First-principles data

Formula & Space group & System & Method & Remark & Result \\
\hline
wurtzite CdSe & P6_3mc & interstitial Pd atom (Pd_i) & HSE06 & a lower state may be missing; this method missed its lab check on levels & ZPL energy for electron capture by the +1 charge state 1.02 eV; Franck–Condon shift for electron capture at charge +1 0.31 eV; mean phonon energy of the q → q − 1 electron-capture transition with q = +1 19 meV; lower bound on the electron–phonon coupling strength (Huang–Rhys S) for electron capture at defect charge +1 16.6; classical CC-diagram barrier to nonradiative electron trapping by a defect of charge +1 0.40 eV; PL band maximum ħω_max for radiative capture of a CBM electron in charge state +1 0.71 eV \\
amorphous 3:1:1 indium-gallium-zinc oxide & - & O atom (bonded to 3 In and 1 Ga; 2.77 Å from the defect) at an O vacancy holding one H (charge +1; as H on metal; the missing O was bonded to 4 In; nearest metals In at 2.1 Å, In at 2.2 Å, In at 2.6 Å, In at 2.6 Å and In at 3.7 Å) & r2SCAN & such values missed their lab check; a learned potential made the glass & NQCC C_Q for ¹⁷O -1.42 MHz; quadrupolar asymmetry parameter ηQ 0.49 \\
clean AlSb (110) & - & reaction CCl4(g) → CCl3* + Cl* (dissociative adsorption; CCl3 goes to the Sb atom and Cl to the Al atom) at two bonded surface atoms (bare Al and bare Sb), 1.61 nm² cell & r²SCAN+rVV10 & - & zero-point correction to E_ads before reaction 0.01 eV; ZPE(product) − ZPE(separated reactants) 0.01 eV \\
α-quartz GeO2 & P3_121 & P-Y pair (P_Ge–Y_Ge), charge 0, C1 symmetry, local vibrational mode: the 5th highest of 9, in a phonon gap & r2SCAN & - & inclination to the c axis of the motion of the phosphorus atom in the defect 55 degrees \\
amorphous oxide of In and Zn in the atomic ratio 1:3 & - & O atom (bonded to 3 Zn; 2.91 Å from the defect) at an O vacancy with one H 3.7 Å away (charge -1; as H on metal; the missing O was bonded to 4 Zn; the metals nearest to the vacant site are Zn at 1.3 Å, Zn at 1.7 Å, Zn at 1.7 Å, Zn at 2.8 Å and In at 3.3 Å) & LAK on r²SCAN geometries & such values missed their lab check; a learned potential made the glass; it may ionize in a larger cell; metals trap two of the electrons, and in HSE06 such forms are almost never as stable as charge +1; includes a lasting rearrangement of the glass & NQCC C_Q for ¹⁷O -2.59 MHz \\
CH3NC(CH3)N adsorbed on the Al-terminated NiAl(100) surface & - & - & rev-vdW-DF2 & - & net Bader charge of the adsorbate -1.71 e; ΔWF on adsorption, 1.0 nm² per adsorbate -0.70 eV; highest adsorbate normal-mode frequency (harmonic approximation) 3048 cm⁻¹ \\
hydroxylated α-Al2O3(0001), with 15.3 bridging OH per nm² & - & reaction O-AlMeCl* + O3 → O-AlCl(OOOMe)* (oxidant's insertion; following O-H* + AlMe2Cl → O-AlMeCl* + CH4; the grafted Al is bonded to one O and two OH of the surface), 1.37 nm² cell & transition-state theory on RPBE//r²SCAN+rVV10 & not checked against measurements; a barrierless path may exist; a higher saddle may lie on the way; its electronic state is in doubt; one determinant describes ozone poorly; the saddle covers only a later part of the step & log10 of the rate constant in s⁻¹ from the start of the path at 100 °C 9.8; log10 of the rate constant in s⁻¹ from the start of the path at 200 °C 10.1; log10 of the rate constant in s⁻¹ from the start of the path at 300 °C 10.4; log10 of the rate constant in s⁻¹ from the start of the path at 400 °C 10.5 \\
amorphous InGaZnO4 of low density (5.24 g/cm³) & - & O atom (neighbours Ga at 1.85 Å (which has 4 O), Zn at 1.96 Å (3 O), Ga at 1.97 Å (5 O); 3.08 Å from the defect) at an O vacancy holding one H (charge 0; as H on metal; the missing O was bonded to 2 In and 2 Zn; nearest metals In at 2.0 Å, Zn at 2.2 Å, Zn at 2.2 Å, In at 2.2 Å and Ga at 2.7 Å) & r2SCAN & not checked against measurements; a learned potential made the glass; it may ionize in a larger cell; this form is never the stable one in HSE06 & ¹⁷O Fermi contact term -72.8 MHz; ¹⁷O HFC tensor principal value of least magnitude -61.2 MHz; intermediate-magnitude principal component of the oxygen-17 hyperfine interaction -61.3 MHz; principal ¹⁷O HFCC (largest in magnitude) -95.9 MHz \\
the reaction Ir(Me-amd)(CO)2* → Ir(CO)2* + Me-amd* on Ir(111) precovered with 7.4 Si per nm² & - & 1.61 nm² cell, Me-amd: N,N'-dimethylacetamidinate & rev-vdW-DF2 & this method missed its lab check on clean surfaces' barriers; the surface itself rearranges; the barrier may be far too high, as the path may not begin at the reactant's lowest pose; the path may rise further; only an estimate, as no saddle converged & Ea from the adsorbed reactant 1.40 eV \\
the gas-phase protolysis ScBrF2 + HF → ScF3 + HBr & - & - & CCSD(T)//ωB97X-D3(BJ) & the same calculation in ωB97M-V missed its lab check on transition metals' reaction enthalpies & ΔHr(T = 298 K) -8.6 kJ/mol \\
the second transition state in the aqueous cleavage of the B-O bond of B(OH)2-OSi(OH)3 (a cluster model of borosilicate glass) by water & - & 4 further explicit waters, in pure water, associative path; at this point: H transfer & B3LYP-D4/C-PCM & - & B–O distance to the leaving group 1.468 Å; imaginary frequency magnitude 546 cm⁻¹ \\
the aqueous oxidation of the Si-C bond of Si(OH)F2-CH2SiH3 (a cluster model of SiC or SiCO) by peracetic acid & - & 3 further explicit waters, etchant at 1 mol/L, multistep oxidation & r²SCAN-D4/SMD//B3LYP-D4 & this method missed its lab check & Gibbs free energy barrier at 25 °C (largest rise from the reactants or any preceding minimum) 73.9 kJ/mol; log10(k_Eyring/s⁻¹) per bond at 25 °C with 1 mol/L etchant -0.2 \\
Cu & Fm-3m & Rh_Cu-H_i pair, 108-site supercell, 3.18 Å apart, sharing 3 host neighbours, H beside 6 Cu & PBEsol on rescaled r²SCAN geometries & not checked against measurements & E_bind (> 0 attractive, < 0 repulsive) -0.040 eV \\
clean NiSi(010) surface (indexed in Pnma with b as the shortest axis) & - & surface Ni atom (bonded to 4 Si, and to 2 C of the adsorbate; 0.3 Å above the adsorbate-free surface's top heavy atom) beside intact adsorbed pyrrole, coverage 0.89 per nm² & r²SCAN on r²SCAN+rVV10 geometries & the thin slab distorts; the surface is metastable, as it has a lower form & Q_Bader of Ni (ground state) -0.29 e; final-state partial charge on Ni from Bader analysis, including the charge of the core hole 0.03 e \\
amorphous form of Ga2O3 & - & Ga atom (bonded to 4 O; 3.07 Å from the defect) at an O vacancy (charge +2; the missing O was bonded to 3 Ga; nearest metals Ga at 2.3 Å, Ga at 2.3 Å, Ga at 2.5 Å, Ga at 3.1 Å and Ga at 3.1 Å) & r2SCAN & not checked against measurements; a learned potential made the glass; without the cell's charged background, about 0.2 eV higher per unit of positive charge; with the core hole its sign may differ & Ga 1s XPS binding energy shift (initial-state approximation) referenced to the mean of all Ga sites in the defect-free film -0.02 eV; initial-state Ga 1s core-level binding energy shift relative to the same atom in the defect-free structure 0.57 eV \\
InP & F-43m & Cu on In's site at the P core of the perfect 60° dislocation, Burgers vector 1/2⟨110⟩, line along ⟨110⟩, glide plane (111), core structure: glide set, with a 5/7 ring and a single period, one defect per 16.7 Å of line & HSE06 on r²SCAN geometries & not checked against measurements; includes the potential of a charged line, which depends on the cell & (+2/0) transition level above the bulk valence band maximum for the defect at the dislocation core 1.09 eV \\